We ran PBEsol+DMFT on TiInSeS (space group R3m) (lattice fixed to that of ZrInSeS) and found that its long-time d-shell moment in the paramagnet (maximum over sites) is 0.296 μB, its largest unscreened (instantaneous) d-shell local moment is 1.535 μB and its quasiparticle mass enhancement factor m*/mb is 1.251.
We ran LDA on MgCdHg₂Te₄ (space group Cm) and found that its cell volume per atom is 33.6 Å³/atom.